Simulation summary

1. hexagonal KZnBe3F9 [P-6c2, No. 188]: DFT (r2SCAN) field gradient Vzz (K) 2.13 ×10²¹ V/m², field gradient's asymmetry (K) 0.00, quadrupole coupling size (K) 3.11 MHz, highest NQR line (K) 1.55 MHz, field gradient Vzz (Zn) 0.031 ×10²¹ V/m², field gradient's asymmetry (Zn) 0.00